Computed values

Within r2SCAN + one-dimensional multiphonon theory with HSE06 coupling, the Se_O defect in monoclinic HfO2 (O site in a shell of 4 Hf, mean radius 2.20 Å, charge states +4 and +3 with net moments of 0 μB and 1 μB respectively, the +3 state being metastable) (remark: it has rearranged away from the named sites; one charge is never the lowest (negative U); the host also self-traps holes; the repulsion is overstated; depends on where the coupling is taken; such values missed their lab check badly, and real capture can be far faster) is found to have a hole trapping cross-section at room temperature, direct multiphonon mechanism, trap charge +3 before capture of 2.2e-22 cm².
Si on N's site in wurtzite GaN (space group P63mc) (net spin 1 μB at charge 0 and 0 μB at charge -1) was studied in HSE06 + one-dimensional multiphonon theory (remark: other routes probably dominate; such values missed their lab check badly, and real capture can be far faster), where its electron-capture cross section of the 0 charge state at room temperature, direct multiphonon process equals 3.4e-22 cm², its electron-capture cross section of the 0 charge state at 150 K, direct multiphonon process equals 1.3e-22 cm², its electron-capture cross section of the 0 charge state at 450 K, direct multiphonon process equals 1e-21 cm², its electron capture coefficient Cn at room temperature by direct multiphonon capture, initial charge state 0 equals 8.8e-15 cm³/s and its Ea of the electron capture cross section around 300 K, defect initially in charge state 0 equals 0.06 eV.
Within DD-r2SCAN + one-dimensional multiphonon theory with HSE06 coupling, the Ta_Si defect in 4H-SiC (Si(k) site, total magnetization 0 μ_B (q = +1) and 1 μ_B (q = 0)) (remark: from an extrapolated curve; other routes probably dominate; depends on where the coupling is taken; such values missed their lab check badly, and real capture can be far faster) is found to have an electron-capture cross section of the +1 charge state at room temperature, direct multiphonon process of 3.3e-18 cm².
The Pt_i defect in beta-Si3N4 (space group P6_3/m) (total spin moment of 1 μB in the +1 charge state and 0 μB in the 0 charge state) was studied in HSE06 + one-dimensional multiphonon theory (remark: the carrier changes its orbital on the way; one vibration describes it poorly; from an extrapolated curve; other routes probably dominate; depends on where the coupling is taken; such values missed their lab check badly, and real capture can be far faster), where its hole trapping cross-section at room temperature, direct multiphonon mechanism, trap charge 0 before capture equals 6e-19 cm², its hole trapping cross-section at 150 K, direct multiphonon mechanism, trap charge 0 before capture equals 4.5e-19 cm², its hole trapping cross-section at 450 K, direct multiphonon mechanism, trap charge 0 before capture equals 8.4e-19 cm², its Cp (300 K, direct multiphonon capture, defect charge q = 0 before capture) equals 7e-12 cm³/s and its activation energy of the hole capture cross section near 300 K for charge state 0 equals 0.02 eV.